First-principles data

r2SCAN+SOC run on AgFeY2 [P4/mmm] finished: magnetic moment = 0.27 μ_B/atom
DFT-PBEsol run on Co2Fe2NiPt [P6mm], 1 + 1 superlattice finished: magnetic moment = 1.54 μ_B/atom